Crystal	Case	Functional	Remark	Ground-state q_Bader(C) [e]	Final-state partial charge on C from Bader analysis, including the charge of the core hole [e]	Number of electrons gained by the adsorbate on core-hole formation from Bader analysis, which overestimates the charge transfer	Range of initial-state C 1s core-level shifts among like atoms (max − min) [eV]
α-cristobalite SiO2(101) with 4.9 single silanols per nm²	C atom (in C6H16HfN2; bonded to 3 H and N; one of 2 alike) of the adsorbed product of the step O-H* + O-Hf(NEtMe)3* → (O)2Hf(NEtMe)2* + HNEtMe (earlier: Hf(NEtMe)4 binds at O-H and loses NEtMe as HNEtMe), coverage 0.61 per nm²	r2SCAN on r2SCAN+rVV10 geometries	the product may have lower forms	0.33	-0.76	0.11	0.19